Simulation summary

* rock-salt aluminium nitride(110), slab thickness = 21.5 Å: GGA-PBE (remark: doubtful: it includes the strain energy of another functional's geometry) γ_surf 3.2 J/m^2
* elemental magnesium (Mg) in R-3m, rhombohedral, (0001) facet, slab thickness = 20.8 Å: PET-OMAD-S (machine-learned potential) γ_surf 0.6 J/m^2; vs lab value: Mg (P63/mmc): mean surface energy 0.79 J/m²
* elemental tin (Sn) in Fm-3m, cubic, (111) facet, slab thickness = 13.9 Å: WC (remark: doubtful: it includes the strain energy of another functional's geometry) γ_surf 0.4 J/m^2; vs lab value: Sn (I41/amd): mean surface energy 0.685 J/m² (solid-vapour, at the melting point)
* MnP-type zirconium monotelluride(010) in Pnma, orthorhombic, slab thickness = 9.3 Å: LDA γ_surf 1.2 J/m^2
* FeNi(001) in Pmma, orthorhombic, slab thickness = 12.9 Å: EAM (force field) γ_surf 1.6 J/m^2
* CoPdSi2 in P21, (001) surface, 9.2 Å film: LDA (remark: doubtful: it includes the strain energy of another functional's geometry) γ_surf 1.8 J/m^2
* clausthalite (lead monoselenide), (001) facet, slab thickness = 9.4 Å: r²SCAN γ_surf 0.3 J/m^2
* ZrGeTe(100) in P4/nmm, tetragonal, slab thickness = 11.6 Å: GGA-PBEsol γ_surf 1.3 J/m^2
* ZrTiO4 in I-4m2, (100) surface, 7.8 Å film: GGA-PBE γ_surf 0.6 J/m^2
* IrTiSi2(100) in Pmn21, orthorhombic, slab thickness = 7.9 Å: PET-OMat-S (machine-learned potential) γ_surf 1.3 J/m^2
* IrTiO4(010) in Cmmm, orthorhombic, slab thickness = 13.0 Å: PW91 (remark: doubtful: it includes the strain energy of another functional's geometry) γ_surf 0.9 J/m^2
* Au2CuSn3 in R-3c, (11-20) surface, 3.7 Å film: GGA-PBE (remark: doubtful: it includes the strain energy of another functional's geometry) γ_surf 0.6 J/m^2
* wurtzite cadmium(II) telluride(11-20), slab thickness = 6.9 Å: revPBE+D3(BJ) (remark: doubtful: it includes the strain energy of another functional's geometry) γ_surf 0.4 J/m^2
* BiPd2Sb(11-20) in P-6m2, hexagonal, slab thickness = 6.3 Å: MACE-MPA-0 (machine-learned potential) γ_surf 0.7 J/m^2
* YNbO4 in P21, (100) surface, 5.1 Å film: vdW-DF-C09 (remark: doubtful: it includes the strain energy of another functional's geometry) γ_surf 1.3 J/m^2
* In5Sb4Bi(100) in Imm2, orthorhombic, slab thickness = 4.7 Å: GGA-PBEsol γ_surf 0.4 J/m^2